Simulation summary

| Compound | Case | Functional | Remark | Oxygen-17 quadrupolar coupling C_Q [MHz] |
|---|---|---|---|---|
| amorphous form of InGaZnO4 | O atom (bonded to 1 In and 3 Zn; 3.14 Å from the defect) at interstitial H (charge -1; as a hydroxyl; nearest metals Zn at 2.5 Å, Zn at 2.5 Å, Ga at 2.7 Å, In at 2.9 Å and Ga at 3.0 Å) | LAK on r2SCAN geometries | such values missed their lab check; a learned potential made the glass; it may ionize in a larger cell; metals trap two of the electrons, and in HSE06 such forms are almost never as stable as charge +1 | 2.38 |